Calculated properties

AM05 run on Na4SeSO8 (space group F222, orthorhombic) finished: calculated maximum gap around the Fermi energy = 4.018 eV, calculated energy gap between occupied and unoccupied states = 4.018 eV